DFT results

Q: What does DFT-r2SCAN give for orthorhombic intermetallic Pd₄Ag(001) (space group #71) (20.8 Å film)?
A: The mean distance to the nearest neighbour is 2.729 Å, the distance between the film's outermost nuclei is 19.34 Å and the shortest distance between two atoms is 2.697 Å.

Q: What does r²SCAN+D3(BJ)-ATM give for a two-dimensional (2D) nanosheet of BSe?
A: The electron affinity is 2.9 eV.

Task: estimate the PBEsol+D3(BJ) result for Au replacing Be in β-BeH₂O₂ (1 in 8).
Answer: net spin moment of the cell 1 μB and largest spin moment on one atom 0.433 μB

Task: estimate the DFT-HSE06 result for the (10-10) surface of Pd2NiAu (space group R-3m) (4.0 Å film).
Answer: computed band gap 0.0 eV

Task: estimate the DFT-r2SCAN result for neutral Cu on the Ti site in cubic intermetallic TiFeCuAl (space group #216) (32-atom cell, from the pure elements).
Answer: formation energy -1.0 eV

Q: What does HISS give for neutral K on the Na site in trigonal cesium potassium sodium phosphide CsKNaP (space group #164) (32-atom cell)?
A: The computed widest gap near the Fermi level is 1.139 eV and the computed gap between filled and empty levels is 1.139 eV.

Task: estimate the BEEF-vdW result for rhombohedral iron oxide Fe₂O₃ (space group #167) (remark: doubtful: the run may have ended in a false, metastable or unconverged electronic or spin state).
Answer: net magnetic moment 0.4 μB per atom
In the lab, Fe2O3 (R-3c) shows a saturation moment per atom of 0.002 μB (α (hematite), in a saturating field, along perpendicular to [111], weak ferromagnetic moment of canted antiferromagnet).

Task: estimate the rev-vdW-DF2 result for Te replacing Se in rhombohedral nickel indium tin selenide Ni₃InSnSe₂ (space group #166) (1 in 8).
Answer: substitution energy 0.7 eV